Calculations on As_Ga near the HfO₂/GaAs(110) interface (GaAs side of interface 2 (lower (110) face, against HfO₂), 1.1 Å deep, coordinated by 3 As + 1 O) with HSE06 hybrid DFT (remark: one site in one model; includes a wider rearrangement of the stack; the defect moves or rebonds away from this site; not converged with the cell's size; this method missed its lab check; includes rebonding) yield a configuration coordinate displacement ΔQ for the 0/-2 transition of 19.9 amu^½ Å. Calculations on C on N's site next to interstitial H in β-Si3N4 [P63/m] (on the N site with 3 Si neighbours at a mean 1.74 Å, net spin 1 μB at charge -1 and 0 μB at charge -2, in a metastable form at charge -2) with HISS (remark: one charge is never the lowest (negative U); the pair isn't bound at some charges) yield a configuration coordinate displacement ΔQ for the -1/-2 transition of 2.55 amu^½ Å and a max. atomic displacement, -1/-2 of 0.27 angstrom. With HSE06 hybrid DFT, we obtain for the Sb_{Y} defect in cubic yttrium oxide [Ia3̄, no. 206] (Y site, CN = 6 (O), d_avg = 2.28 Å, M = 0 μB (q = 0), 1 μB (q = -1), metastable at q = 0) (remark: one charge is never the lowest (negative U)) a configuration coordinate displacement ΔQ for the 0/-1 transition of 5.90 amu^½ Å and a max. atomic displacement, 0/-1 of 0.62 angstrom. With r2SCAN meta-GGA, we obtain for the Mg_{Ga}–Li_{Ga} center in gallium nitride (spin magnetic moments of 2 and 1 μB in charge states +1 and 0, respectively) (remark: the same atoms are lower as another defect; the spin is unsure) a configuration coordinate displacement ΔQ for the +1/0 transition of 2.00 amu^½ Å and a max. atomic displacement, +1/0 of 0.11 angstrom. With HSE06 hybrid DFT, we obtain for W on Hf's site next to interstitial H in monoclinic HfO2 [P21/c] (net spin 2 μB at charge -1 and 1 μB at charge -2, in a metastable form at charge -2) a configuration coordinate displacement ΔQ for the -1/-2 transition of 3.58 amu^½ Å and a max. atomic displacement, -1/-2 of 0.32 angstrom. With HISS, we obtain for the Mn_{In} defect in bixbyite indium oxide [Ia3̄, no. 206] (In site, CN = 6 (O), d_avg = 2.18 Å, M = 3 μB (q = +1), 4 μB (q = 0), metastable at q = 0) a configuration coordinate displacement ΔQ for the +1/0 transition of 2.68 amu^½ Å and a max. atomic displacement, +1/0 of 0.32 angstrom. With DD-r2SCAN, we obtain for the Hᵢ–Mg_{C} center in diamond (carbon) (spin magnetic moments of 2 and 1 μB in charge states +1 and 0, respectively) a configuration coordinate displacement ΔQ for the +1/0 transition of 0.59 amu^½ Å and a max. atomic displacement, +1/0 of 0.21 angstrom. Calculations on interstitial W in alpha-Al2O3 [R-3c] (net spin 1 μB at charge -1 and 0 μB at charge -2) with HSE06 hybrid DFT (remark: one charge is never the lowest (negative U)) yield a configuration coordinate displacement ΔQ for the -1/-2 transition of 1.28 amu^½ Å and a max. atomic displacement, -1/-2 of 0.09 angstrom. With HSE06 hybrid DFT, we obtain for near-interfacial O_i defect in an a-ZrO₂/a-Al₂O₃ stack (amorphous ZrO₂ layer, 5.3 Å away from interface 1, bonded to 3 zirconium atom(s) when the charge is +2 and 3 when it is -2) (remark: one site in one model; a metastable level; its depth differs with its charge; this method missed its lab check; includes rebonding) a configuration coordinate displacement ΔQ for the 0/-1 transition of 17.8 amu^½ Å. Calculations on the V_{Ga}–Sn_{Ga} center in IGZO [P2/m, no. 10] (ordered-cation model, N↑ − N↓ equivalent to 2 μB at q = 0 and 1 μB at q = -1) with HISS (remark: one charge is never the lowest (negative U); the spin is unsure) yield a configuration coordinate displacement ΔQ for the 0/-1 transition of 3.69 amu^½ Å and a max. atomic displacement, 0/-1 of 0.28 angstrom. Calculations on V_As near the interface of coherently strained Al₀.₂₅Ga₀.₇₅As on GaAs(001) (d = 9.2 Å from interface 1 into GaAs, NN: 4 Ga) with HSE06 hybrid DFT (remark: one site in one model; this method missed its lab check; includes rebonding) yield a configuration coordinate displacement ΔQ for the +1/-1 transition of 14.1 amu^½ Å. Calculations on the Nᵢ–N_{C} center in 4H-silicon carbide (at the k site of C, total magnetic moment 0 μ_B for q = +2 and 1 μ_B for q = +1) with HSE06 hybrid DFT (remark: the pair isn't bound at some charges) yield a configuration coordinate displacement ΔQ for the +2/+1 transition of 0.84 amu^½ Å and a max. atomic displacement, +2/+1 of 0.09 angstrom. With HISS, we obtain for the Zn_{Ge} defect in rutile germanium dioxide (spin magnetic moments of 3 and 2 μB in charge states +1 and 0, respectively) a configuration coordinate displacement ΔQ for the +1/0 transition of 1.12 amu^½ Å and a max. atomic displacement, +1/0 of 0.06 angstrom. Calculations on an H interstitial near the interface of pseudomorphic In₀.₅Ga₀.₅As with InP(001) (3.1 Å into the In₀.₅Ga₀.₅As layer from interface 1, coordination 1 As (q = +1) and 1 Ga (q = -1)) with HSE06 hybrid DFT (remark: one site in one model; a metastable level; its depth differs with its charge; this method missed its lab check; includes rebonding) yield a configuration coordinate displacement ΔQ for the 0/-1 transition of 12.5 amu^½ Å. Calculations on the V_{Si}–B_{Si} center in zinc-blende SiGe (ordered compound, not a random alloy, M_tot(q = 0) = 1 μB, M_tot(q = -1) = 2 μB) with r2SCAN meta-GGA (remark: the spin is unsure) yield a configuration coordinate displacement ΔQ for the 0/-1 transition of 1.77 amu^½ Å and a max. atomic displacement, 0/-1 of 0.11 angstrom. With HSE06 hybrid DFT, we obtain for near-interfacial O_i defect in an a-Hf₀.₅Zr₀.₅O₂/a-SiO₂ stack (amorphous Hf₀.₅Zr₀.₅O₂ layer, 1.2 Å away from interface 1, bonded to 3 zirconium atom(s) when the charge is +1 and 3 when it is -2) (remark: one site in one model; a metastable level; includes a wider rearrangement of the stack; the defect moves or rebonds away from this site; not converged with the cell's size; this method missed its lab check; includes rebonding) a configuration coordinate displacement ΔQ for the 0/-1 transition of 6.2 amu^½ Å. Calculations on interstitial O near the interface of orthorhombic Hf0.5Zr0.5O2(100) on amorphous Al2O3 (4.4 Å into the amorphous Al2O3 from interface 1, bonded to 3 Al at charge 0, bonded to 3 Al at charge -2) with HSE06 hybrid DFT (remark: one site in one model; the defect moves or rebonds away from this site; not converged with the cell's size; its depth differs with its charge; this method missed its lab check; includes rebonding) yield a configuration coordinate displacement ΔQ for the 0/-2 transition of 21.3 amu^½ Å. Calculations on an H atom in an interstitial position near the boundary between nitrided SiO₂ and 4H-SiC polar faces (in amorphous SiO₂, 0.2 Å from interface 2 (nitrided SiO₂ on C-face 4H-SiC(0001̄)), bonded to 1 N for q = +1 and 1 C for q = -1) with HSE06 hybrid DFT (remark: one site in one model; a metastable level; includes a wider rearrangement of the stack; its rebonding leaves an atom further out short of a bond; this method missed its lab check; includes rebonding) yield a configuration coordinate displacement ΔQ for the +1/0 transition of 11.7 amu^½ Å. Calculations on the Pd_{Ga} defect in gallium phosphide (spin magnetic moments of 1 and 0 μB in charge states -2 and -3, respectively) with HSE06 hybrid DFT yield a configuration coordinate displacement ΔQ for the -2/-3 transition of 2.19 amu^½ Å and a max. atomic displacement, -2/-3 of 0.09 angstrom. Calculations on the Hᵢ–F_{O} center in HZO [Pc, no. 7] (O site, 1 Hf + 2 Zr neighbours at a mean 2.11 Å, net moment 0 μB at charge 0 and 1 μB at charge -1) with DD-r2SCAN (remark: one charge is never the lowest (negative U)) yield a configuration coordinate displacement ΔQ for the 0/-1 transition of 2.89 amu^½ Å and a max. atomic displacement, 0/-1 of 0.23 angstrom. Calculations on the V_{As}–Zn_{Ga} center in gallium arsenide (total magnetization (μB): 1 for q = +1, 0 for q = 0, metastable minimum for q = 0) with DD-r2SCAN (remark: one charge is never the lowest (negative U)) yield a configuration coordinate displacement ΔQ for the +1/0 transition of 9.32 amu^½ Å and a max. atomic displacement, +1/0 of 0.85 angstrom. With r2SCAN meta-GGA, we obtain for the Mo_{Al} defect in aluminum nitride (spin magnetic moments of 0 and 1 μB in charge states +3 and +2, respectively) a configuration coordinate displacement ΔQ for the +3/+2 transition of 1.05 amu^½ Å and a max. atomic displacement, +3/+2 of 0.08 angstrom. Calculations on interstitial O near the interface of amorphous HfO2 on amorphous InGaZnO4 (1.1 Å into the amorphous HfO2 from interface 2, bonded to 1 Hf + 1 O + 1 Zn at charge +2, bonded to 3 Hf at charge -2) with HSE06 hybrid DFT (remark: one site in one model; a metastable level; this method missed its lab check; includes rebonding) yield a configuration coordinate displacement ΔQ for the -1/-2 transition of 6.9 amu^½ Å. Calculations on the Te_{Si}–Se_{Si} center in silicon (spin magnetic moments of 0 and 1 μB in charge states +2 and +1, respectively) with HSE06 hybrid DFT yield a configuration coordinate displacement ΔQ for the +2/+1 transition of 0.97 amu^½ Å and a max. atomic displacement, +2/+1 of 0.09 angstrom. With DD-r2SCAN, we obtain for the Cr_{Ti} defect in tetragonal strontium titanate [I4/mcm, no. 140] (spin magnetic moments of 0 and 1 μB in charge states +2 and +1, respectively) (remark: the same atoms are lower as another defect; depends on the cell's size; may include a distortion of the host itself) a configuration coordinate displacement ΔQ for the +2/+1 transition of 2.02 amu^½ Å and a max. atomic displacement, +2/+1 of 0.09 angstrom. With HSE06 hybrid DFT, we obtain for the N_{O} defect in m-zirconia (O site, CN = 3 (Zr), d_avg = 2.09 Å, M = 1 μB (q = +4), 0 μB (q = +3), metastable at q = +4) (remark: it has rearranged away from the named sites; one charge is never the lowest (negative U); the spin is unsure) a configuration coordinate displacement ΔQ for the +4/+3 transition of 2.19 amu^½ Å and a max. atomic displacement, +4/+3 of 0.16 angstrom. With r2SCAN meta-GGA, we obtain for C on O's site next to interstitial Li in α-quartz SiO2 [P3221] (net spin 2 μB at charge +1 and 1 μB at charge 0, in a metastable form at charge +1) (remark: the pair isn't bound at some charges) a configuration coordinate displacement ΔQ for the +1/0 transition of 1.89 amu^½ Å and a max. atomic displacement, +1/0 of 0.20 angstrom. Calculations on Fe on Si's site in Si2N2O [Cmc21] (net spin 4 μB at charge 0 and 5 μB at charge -1) with DD-r2SCAN yield a configuration coordinate displacement ΔQ for the 0/-1 transition of 1.14 amu^½ Å and a max. atomic displacement, 0/-1 of 0.10 angstrom. Calculations on an O vacancy near the interface of SiO2 on relaxed Si0.5Ge0.5(001) (3.1 Å into the amorphous SiO2 from interface 1, at a site bonded to 2 Si) with HSE06 hybrid DFT (remark: one site in one model; one charge is only metastable; this method missed its lab check; includes rebonding) yield a configuration coordinate displacement ΔQ for the +1/0 transition of 12.3 amu^½ Å. With HSE06 hybrid DFT, we obtain for near-interfacial O_i defect in an a-HfO₂/a-In₂O₃ stack (layer: amorphous In₂O₃, distance from interface 1: 1.4 Å, bonded atoms: 2 In + 1 O (charge +2), 4 In (charge -2)) (remark: one site in one model; the glass itself may hold the carrier; includes a wider rearrangement of the stack; the defect moves or rebonds away from this site; not converged with the cell's size; its depth differs with its charge; this method missed its lab check; includes rebonding) a configuration coordinate displacement ΔQ for the +2/0 transition of 34.6 amu^½ Å. Calculations on the Cu_{Sn} defect in rutile tin dioxide [P4₂/mnm, no. 136] (spin magnetic moments of 3 and 2 μB in charge states 0 and -1, respectively) with r2SCAN meta-GGA (remark: the spin is unsure) yield a configuration coordinate displacement ΔQ for the 0/-1 transition of 0.69 amu^½ Å and a max. atomic displacement, 0/-1 of 0.02 angstrom. Calculations on interstitial H near the interface of amorphous HfO2 on monolayer MoS2 (4.3 Å into the amorphous HfO2 from interface 1, bonded to 1 Hf + 1 O at charge +1, bonded to 2 Hf at charge -1) with HSE06+D3(BJ) (remark: one site in one model; one charge is only metastable; this method missed its lab check; includes rebonding) yield a configuration coordinate displacement ΔQ for the +1/0 transition of 5.0 amu^½ Å.